Simulation summary

| compound | symmetry | functional | result |
|---|---|---|---|
| UI3Cl | C2/m | r²SCAN+rVV10 | distance to the convex hull 10 meV atom⁻¹; E_coh per atom 3.67 eV atom⁻¹; calculated density 5.67 g/cc; DFT+SOC formation energy -1.323 eV atom⁻¹ |
| RbPt2S3 | R-3m, #166 | r²SCAN | shear modulus μ 17.1 GPa; modulus of elasticity in tension 44.2 GPa; negative ratio of transverse to axial strain 0.30; calculated density 6.47 g/cc; B 31.5 GPa; AU 3.0 |
| La7BiBr12 | R-3m, #166 | r²SCAN+rVV10 | dip position in the reflection spectrum 610 nm; minimum reflectance of the dip 13 % |
| SrTaON2 | C2/m, #12 | r²SCAN | me*[100] 0.36 m_e; effective mass of electrons along the crystallographic b axis 0.51 m_e; effective mass of electrons along the ab-plane normal 38 m_e |
| YbCl2 | Pbca | r²SCAN shifted to the HSE06 gap + spin-orbit coupling | refractive index n (λ → ∞) 1.86; high-frequency relative permittivity 3.47; n(589 nm) 1.93; birefringence Δn at long wavelengths 0.009; optical birefringence at 589 nm 0.010; constringence 15 |
| ordered FeAs0.5P1.5 | Pm, #6 | r²SCAN | electron effective mass at 5° from the normal to the bc plane 0.90 m_e; effective mass of electrons along the crystallographic b axis 1.1 m_e; electron effective mass at 5° from the c axis 2.7 m_e |
| C3H8N2O6Zn | P212121, #19 | r²SCAN+rVV10 | shortest N–H bond length 1.02 Å; shortest H–C bond length 1.10 Å; shortest C–O bond length 1.25 Å; shortest Zn–O bond length 2.05 Å |
| Rb2WI2Br4 | I4/mmm, #139 | r²SCAN+U+rVV10 | electric field gradient (EFG) Vzz at rubidium nuclei 1.80 ×10²¹ V/m²; ηQ(Rb) 0.00; absolute value of the nuclear quadrupole coupling constant of rubidium 5.82 MHz; highest ν_NQR(Rb) 2.91 MHz; electric field gradient (EFG) Vzz at tungsten nuclei -23.8 ×10²¹ V/m²; ηQ(W) 0.00 |